DFT results

amorphous In-Ga-Zn-O (In:Ga:Zn = 3:1:2), O atom (bonded to 2 In and 1 Ga; 2.32 Å from the defect) at an O vacancy (charge +2; the missing O was bonded to 1 In, 2 Ga and 1 Zn; nearest metals Zn at 2.0 Å, In at 2.1 Å, Ga at 2.2 Å, Ga at 2.3 Å and In at 3.7 Å) / LAK on r2SCAN geometries (remark: such values missed their lab check; a learned potential made the glass; includes a lasting rearrangement of the glass) / ¹⁷O quadrupolar coupling constant C_Q -3.97 MHz